Computed values

[PBEsol + Boltzmann transport with a constant mean free path] CaPd5 (#191), r2SCAN lattice parameters and atomic positions (remark: not checked against measurements): Δρ⊥/ρ0 (orbital, averaged over three axes, Bλ = 100 T·nm) = 2.2 %, Δρ⊥/ρ0 (orbital, averaged over three axes, Bλ = 1000 T·nm) = 47 %, longitudinal orbital magnetoresistance Δρ/ρ at Bℓ = 100 T nm, averaged over three axes = 1.0 %, longitudinal orbital magnetoresistance Δρ/ρ at Bℓ = 1000 T nm, averaged over three axes = 19 %
[r²SCAN with spin–orbit coupling + Boltzmann transport with a constant mean free path] LiRh2Si2 (P4/mbm), r2SCAN structure (remark: not checked against measurements): Δρ⊥/ρ0 (orbital, averaged over three axes, Bλ = 100 T·nm) = 2.2 %, Δρ⊥/ρ0 (orbital, averaged over three axes, Bλ = 1000 T·nm) = 48 %, longitudinal orbital magnetoresistance Δρ/ρ at Bℓ = 100 T nm, averaged over three axes = 0.85 %, longitudinal orbital magnetoresistance Δρ/ρ at Bℓ = 1000 T nm, averaged over three axes = 17 %
[LAK + Boltzmann transport with a constant mean free path] Rh2Sb (#62), structure optimized with r2SCAN, axes chosen so that c > a > b (remark: not checked against measurements): Δρ⊥/ρ0 (orbital, averaged over three axes, Bλ = 100 T·nm) = 1.9 %, Δρ⊥/ρ0 (orbital, averaged over three axes, Bλ = 1000 T·nm) = 57 %, longitudinal orbital magnetoresistance Δρ/ρ at Bℓ = 100 T nm, averaged over three axes = 0.86 %, longitudinal orbital magnetoresistance Δρ/ρ at Bℓ = 1000 T nm, averaged over three axes = 17 %
[HSE06 + Boltzmann transport with a constant mean free path] LaRh3Ga2 (P6/mmm), r2SCAN structure (remark: not checked against measurements): Δρ⊥/ρ0 (orbital, averaged over three axes, Bλ = 100 T·nm) = 1.2 %, Δρ⊥/ρ0 (orbital, averaged over three axes, Bλ = 1000 T·nm) = 28 %, longitudinal orbital magnetoresistance Δρ/ρ at Bℓ = 100 T nm, averaged over three axes = 0.64 %, longitudinal orbital magnetoresistance Δρ/ρ at Bℓ = 1000 T nm, averaged over three axes = 10 %